DFT results

PBE0-D3(BJ)//ωB97X-D3(BJ) run on the gas-phase dissociation HCOCl → CHCl + O (remark: not checked against measurements; a ground state's spin is unsure) finished: bond dissociation energy (BDE) at 0 K = 7.84 eV
ωB97X-D3(BJ) run on gas-phase ligand-exchange reaction TaF5 + Al(C2H5)3 → Ta(C2H5)F4 + Al(C2H5)2F finished: Ta–F bond distance (reacting bond, first reactant) = 1.85 Å, Mayer bond order (MBO) of the reactive Ta–F bond in the first reactant = 1.07, Ta Hirshfeld charge (first reactant) = 1.04 e, second reactant's reacting Al–C bond length = 1.96 Å, MBO(Al–C) for the reacting bond in the second reactant = 1.03, Hirshfeld partial charge on the Al atom of the second reactant = 0.57 e
scalar-relativistic CCSD(T) run on free pair of neutral strontium and hafnium atoms, lowest-lying state found, unrestricted orbitals (remark: unlike r2SCAN's) finished: excess of α over β electrons at an interatomic distance of 1.2 Å = 0.00, excess of α over β electrons at an interatomic distance of 2 Å = 0.00, excess of α over β electrons at an interatomic distance of 2.2 Å = 0.00
rev-vdW-DF2//r²SCAN+rVV10 run on bare Ru(0001), bis(ethylcyclopentadienyl)ruthenium adsorbed on a full inhibitor layer of pyridine (bound by pyridine → pyridine*; 2.5 per nm²), 1.57 nm² cell (remark: not checked against measurements) finished: energy of molecular adsorption, with negative values meaning bound = -0.80 eV
r²SCAN+rVV10 run on (B, Y)-codoped w-AlN with B on 16.7% and Y on 16.7% of cation sites, fully relaxed Al32B8Y8N48 supercell, one special quasi-random structure finished: volume per cation = 21.83 Å3, c/a axial ratio = 1.513, mean internal coordinate u = 0.3859
r²SCAN+rVV10 run on clean beta-phase Mo2N(001) substrate after OH adsorption, associative (non-dissociative) adsorption at 0.69 nm⁻² (remark: the surface is metastable, as it has a lower form) finished: Bader charge on the adsorbate (net, positive for electron loss) = -0.58 e, work function change upon adsorption = 0.08 eV, modulus of the adsorbate's Hirshfeld-projected spin magnetic moment = 0.00 μ_B
RPBE//r²SCAN+rVV10 run on Si(111), with one Cl on each top Si atom, etch step (*Si)3SiCl + HCl(g) → (*Si)2SiCl2 + *SiH (HCl breaking the Si-Si back bond), 1.15 nm² cell (remark: r2SCAN+rVV10 missed its lab check on barriers; other bonds change too) finished: activation energy Ea, referenced to the adsorbed state = 3.54 eV, energy of the TS referenced to the separated reactants = 3.59 eV, Ea,rev = 1.53 eV, highest overall barrier between any state and a later state on the energy profile = 3.59 eV
ωB97M-V//ωB97X-D3(BJ) run on dissociation of CCl2Br2 into CCl2Br and Br in the gas phase (remark: not checked against measurements) finished: bond dissociation energy (BDE) at 0 K = 2.20 eV
r²SCAN+rVV10 run on polar orthorhombic (Pca21) HfO2 with Y on 3.12% of the cation sites and Ta on 3.12% of the cation sites, stress-free, one quasi-random Hf30YTaO64 cell, lowest unconstrained path found for polarization reversal in 32 formula units (remark: not checked against measurements) finished: switching barrier Eb = 58.5 meV per formula unit
ωB97M-V//ωB97X-D3(BJ) run on gas-phase EI fragmentation pathway WCl5(OH) + e⁻ → WCl4(OH) + Cl⁺ + 2e⁻ (remark: not checked against measurements) finished: thermodynamic threshold (T = 0 K) = 14.87 eV
a collision-limit estimate on ωB97M-V//PBE0-D3(BJ) with Lindemann falloff run on the gas-phase reaction Al(Me-amd)(CH3)2 → Al(CH3NC(CH3)NCH2)(CH3)2 + H, Me-amd: N,N'-dimethylacetamidinate (remark: not checked against measurements) finished: log10 of the upper limit to the rate constant in s⁻¹ at 300 °C in 100 Pa of N2 = -16.7
PBE0-D3(BJ)/SMD//B3LYP-D4 run on wet-etch step in which HCl in water breaks the Si-O bond of the SiO2 cluster model Si(OSiH3)(OH)2-OSiH3, microsolvated by 3 additional H2O, c(preassociated etchant) = 1 mol/L, associative path (remark: this method missed its lab check) finished: Gibbs free energy of the reactant complex relative to the separated reactants at 25 °C = 9.5 kJ mol⁻¹, free energy of the adduct intermediate relative to the isolated reactants at 25 °C = 85.0 kJ mol⁻¹, relative free energy of TS2 at 25 °C (Si-O cleavage, separated reactants taken as zero) = 93.3 kJ mol⁻¹, G_rel of the product complex (25 °C, reference: infinitely separated reactants) = 59.3 kJ mol⁻¹
r²SCAN run on TiN(211) surface (Fm-3m, #225), Ti site 1.44 Å under the highest surface atom, optimized 1×1 slab, 15.5 Å thick, cut between layers with spacing d = 0.86 Å, Ti + N termination at both top and bottom (remark: r2SCAN probably overstates the clean faces' magnetism) finished: out-of-plane displacement Δz from the bulk site (positive outward) = 0.11 Å, magnitude of the lateral shift from the unrelaxed bulk position = 0.01 Å, partial charge from Bader analysis = 1.88 e, closest Ti-N contact = 1.952 Å, atomic magnetic moment = 0.00 μ_B
r²SCAN ΔSCF on HSE06 geometries run on SiO2 on the polar planes of GaN, O atom (bonded to 1 H at 0.98 Å, 1 Si at 1.68 Å and 1 Ga at 1.92 Å; bonded to the added H; 2.9 Å into the amorphous SiO2 from the interface at the N face (000-1) of GaN) at interstitial H (charge +1; 3.6 Å into the amorphous SiO2 from the interface at the N face (000-1) of GaN) in a stack (remark: atoms' shifts narrowly missed their lab check; one small model of the interface) finished: oxygen 1s binding energy minus its average over the interior of the amorphous SiO2 lacking the defect = 1.90 eV
rev-vdW-DF2 run on reaction CH3CH2CHC* → CH3CHCHC* + H* on Ru/Si-terminated CsCl-type RuSi(110) (remark: not checked against measurements) finished: reaction energy for separately adsorbed reactants and products = 0.29 eV
r²SCAN run on amorphous In-Ga-Zn oxide (In:Ga:Zn = 2:2:1), In atom (bonded to 5 O; 2.73 Å from the defect) at interstitial H (charge +1; as a hydroxyl; nearest metals Ga at 2.3 Å, Ga at 2.5 Å, Zn at 2.6 Å, In at 2.7 Å and Zn at 3.2 Å) (remark: not checked against measurements; a learned potential made the glass; without the cell's charged background, about 0.2 eV higher per unit of positive charge; with the core hole its sign may differ) finished: initial-state In 1s core-level binding energy shift relative to the In average in the defect-free film = 0.14 eV, defect-induced initial-state shift in the In 1s binding energy of the same atom = 0.14 eV
PBEsol on r²SCAN geometries run on NiAl (Pm-3m, #221), W substituting for Al at the (112) antiphase boundary, fault vector 1/2[11-1] (remark: not checked against measurements) finished: segregation energy at the site closest to the fault plane (negative = bound) = -0.527 eV
ωB97M-V//ωB97X-D3(BJ) run on WHF2⁺ + F dissociation pathway of isolated WHF3⁺ (remark: not checked against measurements) finished: reaction energy for dissociation at 0 K = 5.14 eV
PBEsol run on diamond-cubic Ge (Fd-3m), H migration by the interstitial mechanism, path: the lowest for long-range travel, charge +1 finished: barrier height for migration = 0.45 eV
r²SCAN on r²SCAN+rVV10 geometries run on bare RuAl (110) substrate, intact adsorbed H2O, coverage 1.00 × 10¹⁴ cm⁻² finished: Φ_(surface+adsorbate) = 4.17 eV
ωB97M-V/SMD//B3LYP-D4 with no outer waters run on water-solvated [Si(C2H5O2)(OH)3] complex, tetrahedral, singlet, ligand bound by 1 alcohol O, protonated at alcohol O; ligand, in any protonation state: ethylene glycol finished: IAO charge on Si = 1.95 e, intrinsic atomic orbital charge on the ethylene glycol ligand = -0.42 e, IAO charge per coordinated OH group (avg.) = -0.51 e, intrinsic atomic orbital (IAO) charge of the most positive hydrogen = 0.425 e
r²SCAN run on antipolar orthorhombic (Pbca) HfO2, clamped to the polar phase's (111) plane at +2% biaxial strain, in its own lowest orientation (remark: not checked against measurements) finished: energy referenced to the polar Pca21 film = -3.7 meV per formula unit
r²SCAN + T-matrix and Boltzmann transport run on zinc-blende GaP, fluorine interstitial, defects of charge -1 at 1 × 10²⁰ cm⁻³, no scattering by free electrons or holes (remark: this method missed its lab check on dopants that give free carriers; the defect's scattering is probably a little low) finished: κL reduction at 300 K = 54 %, additional thermal resistivity at 300 K = 12 m K/kW
PBEsol at r²SCAN's lattice run on 4H-SiC, native carbon interstitial neighboring the oxygen interstitial, 4H polytype, charge +1, Cs symmetry, local vibrational mode: the 2nd highest of 4, shared by the defect's C and O finished: harmonic vibrational wavenumber = 1076 cm⁻¹